Task: estimate the optB88-vdW result for Br$_5$Nb (No. 87) (remark: doubtful).
Answer: orientationally averaged effective hole mass (harmonic average) 1.959 m0

Task: estimate the LAK result for Ca$_2$HSb (No. 187) (at 6 gigapascals).
Answer: electron effective mass m* 1.12 m0

Task: estimate the MACE-MPA-0 (machine-learned potential) result for CuGaO$_2$ (No. 160) (+0.75% axial strain in the [11$\bar{2}$0] direction).
Answer: elastic strain energy 0.204 meV atom⁻¹ and axial stress under uniaxial loading (tensile positive) 0.701 GPa

Task: estimate the PBE+D3(BJ) result for SrHgPBr (Pmm2).
Answer: transverse wave speed c$_T$ in a polycrystalline solid 1.513 km s⁻¹ and Debye characteristic temperature from elastic data 162.8 K